formula & symmetry & system & method & remark & result \\
\hline
alpha-quartz SiO2 & P3221 & interstitial Li, in its lowest form at each charge & DFT-r2SCAN & not checked against measurements & lowest eigenvalue of the elastic dipole tensor in charge state +1, with the Fermi level at the VBM (positive for lattice expansion) 0.2 eV; intermediate principal double-force moment of the defect (elastic dipole, positive = expansive), charge +1, Fermi level at the top of the valence band 0.9 eV; P_1 in the +1 charge state for E_F = E_v (elastic dipole principal values ordered P_1 ≥ P_2 ≥ P_3, positive for dilatation of the crystal) 2.0 eV \\
amorphous phase of In-Ga-Zn-O with 1:3:2 cation stoichiometry & - & Zn atom (neighbours O at 1.92, 1.94 and 2.05 Å; nearest metal Ga at 2.70 Å; 2.34 Å from the defect) at an O vacancy (charge +1; the missing O was bonded to 1 In, 1 Ga and 1 Zn; nearest metals In at 2.3 Å, Zn at 2.3 Å, Ga at 2.6 Å, Zn at 3.2 Å and Ga at 3.6 Å) & HSE06 on r²SCAN geometries & not checked against measurements; a learned potential made the glass; it may ionize in a larger cell; the isotropic part lacks core polarization; this form is never the stable one in HSE06 & isotropic part of the ⁶⁷Zn hyperfine interaction 184 MHz; smallest-magnitude principal value of the ⁶⁷Zn hyperfine tensor 177 MHz; zinc-67 principal hyperfine parameter A of intermediate magnitude 178 MHz; principal value of A(⁶⁷Zn) with the largest magnitude 195 MHz \\
CoMo₂B₂ & #71 & r2SCAN structure, axes a < b < c & DFT-PBEsol & - & Fermi velocity averaged over the Fermi surface 3.70 ×10⁵ m/s \\
TiO₂ with a rutile-type crystal structure & - & (001) film at -2% biaxial strain, space group P42/mnm, the ideal rutile cell's axes a ≤ b, single domain at 0 K and fixed strain & r²SCAN+rVV10 with PBEsol's Born charges and ε∞ & this method missed its lab check; undoped rutile TiO2 comes out much too soft & average static permittivity ⟨ε_s⟩ 200; static dielectric constant ε_s normal to the film plane 265; ε_s along a 167; total (electronic + ionic) dielectric constant along b 167; static dielectric constant along c 265 \\
Al & #225 & (111) cleavage through a layer of substitutional Hf on Al sites, 3.63 Hf per nm² or 1 per 4 primitive cells of the plane, neutral cell, cut between atomic planes 2.30 Å apart, with Hf in the crystal before cleaving & DFT-r2SCAN & - & Bader charge on Hf 0.66 e; shortest Hf-Al interatomic distance 2.82 angstrom; length increase ΔL perpendicular to the sheet 0.14 angstrom \\
bare α-Al2O3(0001) & - & C atom (in CH3; bonded to 3 H, and to Al of the surface; one of 2 alike) of reacted GaMe3 (split into CH3Ga (on O) and 2 × CH3 (on Al)), coverage 0.73 per nm² & HSE06 ΔSCF on r²SCAN+rVV10 geometries & not checked against measurements; other products may be lower & ΔE_B(C 1s) relative to gas-phase TMGa (C bound to 3 H and Ga) -1.74 eV \\
gaseous Fe(CO)4(OH2) & - & name: aquatetracarbonyliron & ωB97X-D3(BJ) & - & ZPE 1.620 eV \\
slab model of the orthorhombic Pca21 Hf₀.₅Zr₀.₅O₂ (111) surface (free-standing, 5 cation layers) & - & polar axis c, Hf and Zr in alternate planes, at +3% biaxial strain, with 1 × (OH⁻ added on the positive face and H⁺ added on the negative face) per 48 Å² cell & one-shot HSE06 on r²SCAN+rVV10 orbitals and geometries & not checked against measurements; sensitive to the arrangement of H; the k-mesh can miss a band edge & ionisation energy of the positively polarised face 7.69 eV; IE of the P⁻ face 6.76 eV; electron affinity (EA) on the face with positive polarisation charge 2.22 eV; EA (negative polar face) 1.28 eV; calculated E_gap (counting any surface states) 5.48 eV \\
formation of cyclo[C(CHC)CHCHCHCH]* and H* from cyclo[C(CHCH)CHCHCHCH]* on the Ru(0001) facet & - & - & r²SCAN+rVV10//rev-vdW-DF2 & the same calculation in rev-vdW-DF2 missed its lab check & E_TS − E_IS, with the adsorbed reactant as initial state 0.35 eV \\
H-covered 4H-SiC(0001) & - & neutral O atom on C's site, 0.98 nm² cell & HSE06-D3(BJ)//r²SCAN+rVV10 & includes a rearrangement of the surface; its k-points omit Γ, so the gap may be too wide & calculated gap of the thin slab with its surface states (with O in the second atomic layer) 1.81 eV; highest occupied level of the slab (with O in the second atomic layer, relative to vacuum) -4.91 eV; lowest unoccupied level of the slab (with O in the second atomic layer, relative to vacuum) -3.10 eV; calculated gap of the thin slab with its surface states (with O in the fourth atomic layer) 2.08 eV; highest occupied level of the slab (with O in the fourth atomic layer, relative to vacuum) -5.17 eV; lowest unoccupied level of the slab (with O in the fourth atomic layer, relative to vacuum) -3.09 eV \\
surface reaction CCCCC_ads → CCCC_ads + C_ads at the Al/Ni-terminated (110) surface of NiAl & - & - & rev-vdW-DF2 & - & carbon–carbon distance in the transition structure (bond being broken) 2.02 angstrom; ν_imag of the transition state (magnitude, slab frozen) 358 1/cm; Bader charge on the adsorbate in the transition state (net) -3.42 e; zero-point vibrational energy correction to the forward reaction barrier -0.03 eV \\
P42/nmc Hf₀.₅Zr₀.₅O₂ containing 6.25 cation% Sc, compensating O vacancies on 1.56% and further uncompensated O vacancies on 1.56% of the O sites & - & stress-free, one quasi-random Hf15Zr15Sc2O62 cell & DFT-HSE06 & not checked against measurements; the tetragonal cell is distorted, and is tetragonal only on average & shortest pseudocubic lattice parameter 5.071 angstrom; b_pc (a_pc ≤ b_pc ≤ c_pc) 5.072 angstrom; longest pseudocubic lattice parameter 5.170 angstrom \\
InRhLu & #62 & r2SCAN structure, axes b < a < c & r²SCAN + SOC & - & areal ballistic conductance for transport normal to the (001) plane 0.247 ×10¹⁵ S/m²; areal ballistic conductance for transport normal to the (100) plane 0.396 ×10¹⁵ S/m²; areal ballistic conductance for transport normal to the (010) plane 0.556 ×10¹⁵ S/m²; areal ballistic conductance for transport normal to the (110) plane 0.532 ×10¹⁵ S/m²; areal ballistic conductance for transport normal to the (101) plane 0.349 ×10¹⁵ S/m²; areal ballistic conductance for transport normal to the (011) plane 0.512 ×10¹⁵ S/m² \\
AlZnY & #194 & r2SCAN structure & LAK + Boltzmann transport with a constant mean free path & the same calculation in r2SCAN missed its lab check & 1/(e·abs(mean R_H)) at 295 K 3.44 ×10²² cm⁻³; Hall mobility per nm of mean free path at 295 K 1.13 cm2/V·s \\
c-In₂O₃ & - & Sn_{In}-Oᵢ associate, charge +1, on the In site with 6 O at 2.13 to 2.23 Å, atom: Sn with 6 O at 2.02 to 2.15 Å, part of the defect & DFT-r2SCAN & - & ground-state q_Bader(Sn) 2.50 e \\
GaInZnO₄ & #160 & Sc_{Ga} center, ordered model, neutral, 1e20 defects/cm³, averaged over directions & PBEsol (partly with r²SCAN force constants) + T-matrix and Boltzmann transport & the same calculation in r2SCAN missed its lab check; the real, disordered material conducts heat much less well & lattice thermal conductivity at room temperature with defect scattering from the mass difference only 23.0 W m⁻¹ K⁻¹; κ_lat at room temperature with the defect modeled as a pure force-constant perturbation 22.7 W m⁻¹ K⁻¹ \\